Computed values

According to r2SCAN+rVV10, XeF₂ on unpassivated GaN(101̄0) (coverage 1.01 per nm², intact) (remark: at best metastable, as a reacted form is lower in r2SCAN+rVV10) has a d_min(F_ads-Ga_surf) of 1.95 Å and a maximum change in Xe–F bond length upon adsorption of 0.215 Å.